First-principles data

Crystal, System, Functional, Remark, Result
SiMe3Cl adsorbed on α-quartz SiO2(0001) with 9.7 geminal silanols per nm², "coverage 0.70 × 10¹⁴ cm⁻², molecular state", ωB97M-V//r2SCAN+rVV10, the same calculation in r2SCAN+rVV10 missed its lab check, Ead (negative values indicate attraction to the surface) -0.42 eV
Zn(iPr-amd)(C2H5) adsorbed on Co(0001), "iPr-amd: N,N'-diisopropylacetamidinate", optB88-vdW//rev-vdW-DF2, the same calculation in rev-vdW-DF2 missed its lab check, "adsorption energy, with more negative values meaning stronger binding -2.38 eV; formation energy (reference phases: Zn(s), CH4(g), NH3(g), H2(g)) 6.23 eV"
CO2 adsorbed on CO-precovered Rh(111) with 6.0 CO per nm², A = 1.01 nm², RPBE//rev-vdW-DF2, the same calculation in rev-vdW-DF2 missed its lab check on clean surfaces, "adsorption energy, with more negative values meaning stronger binding 0.13 eV; adsorption energy penalty vs. the clean surface (positive = weaker binding) 0.03 eV"
GaMe3 adsorbed on bare α-Al2O3(0001), "coverage 0.73 × 10¹⁴ cm⁻², molecular state", rev-vdW-DF2//r2SCAN+rVV10, "not checked against measurements; at best metastable, as a reacted form is lower in r2SCAN+rVV10", Ead (negative values indicate attraction to the surface) -1.49 eV
"O2/C54-TiSi2(001), clean surface", "coverage 0.64 × 10¹⁴ cm⁻², molecular state", optB88-vdW, "not checked against measurements; the thin slab distorts; the surface is metastable, as it has a lower form; at best metastable, as a reacted form is lower in r2SCAN+rVV10", Ead (negative values indicate attraction to the surface) -3.67 eV
"SiH3Br adsorbate on NbSi2(10-12), Si-terminated", -, RPBE//rev-vdW-DF2, the same calculation in rev-vdW-DF2 missed its lab check, "adsorption energy, with more negative values meaning stronger binding -0.23 eV; E_f [SiH4(g)/HBr(g)/H2(g) reference] -0.91 eV"
Si(OEt)4 adsorbed on bare InP(110), "coverage 0.68 × 10¹⁴ cm⁻², molecular state", rev-vdW-DF2//r2SCAN+rVV10, the same calculation in r2SCAN+rVV10 missed its lab check, Ead (negative values indicate attraction to the surface) -1.17 eV
TiF4 adsorbate on a hydroxylated TiO2(001) anatase surface with a terminal OH coverage of 4.7 per nm², "coverage 0.78 × 10¹⁴ cm⁻², molecular state", r2SCAN+rVV10, "not checked against measurements; partly dissociated, with a bond stretched by over 18%; the real surface's reconstruction is left out", Ead (negative values indicate attraction to the surface) -1.60 eV
CH4/Si(100)-(2×1)-H (one H bonded to each dimer atom), "coverage 0.85 × 10¹⁴ cm⁻², molecular state", RPBE-D3//r2SCAN+rVV10, not checked against measurements, Ead (negative values indicate attraction to the surface) -0.13 eV
HF on fluorinated wurtzite ZnO(0001) (5.6 bridging F/nm²), "coverage 0.92 × 10¹⁴ cm⁻², molecular state", r2SCAN+rVV10, not checked against measurements; the slab has an unscreened polarization field; a bond of the surface opens, Ead (negative values indicate attraction to the surface) -1.01 eV
(3-dimethylaminopropyl)dimethylindium adsorbed on amorphous InGaZnO4 with 6.9 OH per nm², "coverage 0.86 × 10¹⁴ cm⁻², molecular state", ωB97M-V//r2SCAN+rVV10, "not checked against measurements; partly dissociated, with a bond stretched by over 18%; one small patch, and a learned potential made the glass; the surface is metastable, as it has a lower form; a bond of the surface opens", Ead (negative values indicate attraction to the surface) -1.24 eV
"SiMe3(OH) adsorbed on hydroxylated monoclinic HfO2(-111), with 2.3 terminal OH and 2.3 bridging OH per nm²", "coverage 0.76 × 10¹⁴ cm⁻², molecular state", ωB97M-V//r2SCAN+rVV10, not checked against measurements, Ead (negative values indicate attraction to the surface) -1.61 eV
N2 adsorbed on Al/Ni-terminated NiAl(110), -, optB88-vdW//rev-vdW-DF2, the same calculation in rev-vdW-DF2 missed its lab check, "adsorption energy, with more negative values meaning stronger binding -0.15 eV; reaction energy of formation from gaseous NH3 and gaseous H2 1.40 eV"
Al(CH3CH(CH2)CH3)3 adsorbed on Al/Co-terminated CoAl(110) precovered with 3.8 CO per nm², 1.6 nm² cell, RPBE//rev-vdW-DF2, the same calculation in rev-vdW-DF2 missed its lab check on clean surfaces; an adsorbed state may be short-lived; it may split as it lands, "adsorption energy, with more negative values meaning stronger binding 1.52 eV; adsorption energy penalty vs. the clean surface (positive = weaker binding) 1.04 eV"
"Si(nPr)Cl3 adsorbed on TiN(111), with a full layer of O in the places of the next N", "coverage 1.08 × 10¹⁴ cm⁻², molecular state", vdW-DF2, not checked against measurements; an idealized termination, Ead (negative values indicate attraction to the surface) -0.56 eV
"GaMe3 adsorbed on fluorinated bixbyite In2O3(111), with 10.1 F per nm²", "coverage 0.56 × 10¹⁴ cm⁻², molecular state", ωB97M-V//r2SCAN+rVV10, "not checked against measurements; one of several forms of this termination; at best metastable, as a reacted form is lower in r2SCAN+rVV10; a bond of the surface opens", Ead (negative values indicate attraction to the surface) -1.04 eV
atomic Cl adsorbed on amorphous Si3N4 with 4.3 NH2 and 4.3 NH per nm², adsorbate surface density 0.86 × 10¹⁸ m⁻², r2SCAN+rVV10, "not checked against measurements; one small patch, and a learned potential made the glass; the surface is metastable, as it has a lower form; a bond of the surface opens", Ead (negative values indicate attraction to the surface) -2.45 eV; ΔE_ads relative to ½ Cl2(g) -1.14 eV
N2H4/Ge(100)-(2×1)-H (one H bonded to each dimer atom), "coverage 0.78 × 10¹⁴ cm⁻², molecular state", r2SCAN+rVV10, not checked against measurements, Ead (negative values indicate attraction to the surface) -0.33 eV
"SiCl2I2 on MnP-type RhSi(011), Si-terminated, in the b < a < c axis setting", -, r2SCAN+rVV10//rev-vdW-DF2, the same calculation in rev-vdW-DF2 missed its lab check, "adsorption energy, with more negative values meaning stronger binding -0.89 eV; ΔE_form (ref. HCl(g), SiH4(g), HI(g), H2(g)) -3.87 eV"
atomic Cl adsorbed on bare zinc-blende ZnS(110), adsorbate surface density 0.82 × 10¹⁸ m⁻², RPBE-D3//r2SCAN+rVV10, "the same calculation in r2SCAN+rVV10 missed its lab check; the gap nearly closes, so it's sensitive to the cell and method", Ead (negative values indicate attraction to the surface) -1.37 eV; ΔE_ads relative to ½ Cl2(g) -0.08 eV
IrF5 on Ir(111), -, optB88-vdW//rev-vdW-DF2, the same calculation in rev-vdW-DF2 missed its lab check, "adsorption energy, with more negative values meaning stronger binding -3.72 eV; formation energy w.r.t. Ir(s) + HF(g) + H2(g) 2.23 eV"
"GaMe3 adsorbed on hydroxylated β-Ga2O3(010), with 5.8 terminal OH and 5.8 bridging OH per nm²", "coverage 0.73 × 10¹⁴ cm⁻², molecular state", HSE06-D3//r2SCAN+rVV10, not checked against measurements, Ead (negative values indicate attraction to the surface) -1.08 eV
SiH3(NiPr2)(ads) on clean Ni(111), "coverage 1.20 × 10¹⁴ cm⁻², molecular state", rev-vdW-DF2, "the same calculation in r2SCAN+rVV10 missed its lab check; at best metastable, as a reacted form is lower in r2SCAN+rVV10", Ead (negative values indicate attraction to the surface) -0.78 eV
Ru(acac)2(CO)2 adsorbed on Ru/Si-terminated CsCl-type RuSi(110), acac: acetylacetonate, RPBE//rev-vdW-DF2, the same calculation in rev-vdW-DF2 missed its lab check, "adsorption energy, with more negative values meaning stronger binding 1.44 eV; formation energy (reference phases: Ru(s), CH4(g), H2O(g), H2(g)) 17.90 eV"
"HfCp(NMe2)3 adsorbed on 4H-SiC(0001), with one OH on each top Si atom", "coverage 1.02 × 10¹⁴ cm⁻², molecular state", rev-vdW-DF2//r2SCAN+rVV10, not checked against measurements; an idealized termination, Ead (negative values indicate attraction to the surface) -0.64 eV
"SiMe3(OMe) adsorbed on Ru(0001), with a full layer of H in fcc hollows", "coverage 0.99 per nm², intact", rev-vdW-DF2, not checked against measurements, Ead (negative values indicate attraction to the surface) -0.44 eV
CH3CHCHCCH on Mo(321), -, optB88-vdW//rev-vdW-DF2, the same calculation in rev-vdW-DF2 missed its lab check, "adsorption energy, with more negative values meaning stronger binding -4.34 eV; reaction energy of formation from gaseous CH4 and gaseous H2 2.90 eV"
"atomic O adsorbed on fluorinated monoclinic ZrO2(001), with 7.5 bridging F per nm²", adsorbate surface density 0.93 × 10¹⁸ m⁻², HSE06-D3//r2SCAN+rVV10, not checked against measurements, Ead (negative values indicate attraction to the surface) -1.85 eV; ΔE_ads relative to ½ O2(g) 0.86 eV
CO2/t-WSi2(112) (Si-terminated), -, rev-vdW-DF2, this method missed its lab check, "adsorption energy, with more negative values meaning stronger binding -0.99 eV; E_f [H2O(g)/CH4(g)/H2(g) reference] 0.99 eV"
"AlBr2I adsorbate on Al3Ta(110), Al-terminated", -, rev-vdW-DF2, this method missed its lab check, "adsorption energy, with more negative values meaning stronger binding -2.53 eV; formation energy (reference phases: Al(s), HBr(g), HI(g), H2(g)) -5.43 eV"
MeCpH adsorbed on Pt(111), MeCpH: 1-methylcyclopentadiene, optB88-vdW//rev-vdW-DF2, the same calculation in rev-vdW-DF2 missed its lab check, "adsorption energy, with more negative values meaning stronger binding -2.32 eV; reaction energy of formation from gaseous CH4 and gaseous H2 4.13 eV"
"AlMe3 adsorbed on GaAs(100)-(2×2), ending in As dimers with one H each", "coverage 0.78 × 10¹⁴ cm⁻², molecular state", ωB97M-V//r2SCAN+rVV10, "not checked against measurements; counts from the monomer, though the vapour can be largely dimers", Ead (negative values indicate attraction to the surface) -0.95 eV